Br1 Cl2 I1 Mn2 (R3m, #160) (+1% uniaxial strain along [0001], other dimensions held) was studied in r²SCAN+rVV10, where its mean electron effective mass equals 1.67 m_e. Li1 Na1 O6 Te1 Ti1 (R3, #146) was studied in BEEF-vdW (remark: doubtful), where its mean electron effective mass equals 1.02 m_e. Br1 Fe2 I5 (Cm, #8) was studied in HSE06 (remark: doubtful), where its mean electron effective mass equals 1.42 m_e. Within r2SCAN, Hf1 K1 O6 Ti1 Y1 (F$\bar{4}$3m, #216) (at 4 GPa) is found to have a mean electron effective mass of 0.54 m_e. Within HSE06+D3(BJ), C4 Cl4 S3 (P$\bar{1}$, #2) is found to have a mean electron effective mass of 1.47 m_e. Within HSE06, Hf1 N1 O2 Y1 (I2$_{1}$2$_{1}$2$_{1}$, #24) is found to have a mean electron effective mass of 0.54 m_e. rhombohedral Al$_{4}$C$_{3}$ (R$\bar{3}$m, #166) (+2.25% shear strain between [0001] and [11-20]) was studied in LDA (remark: doubtful), where its mean electron effective mass equals 0.36 m_e. Within HSE06, Al3 In4 N7 (R3m, #160) (on the lattice of Sc4Al3N7) is found to have a mean electron effective mass of 0.25 m_e.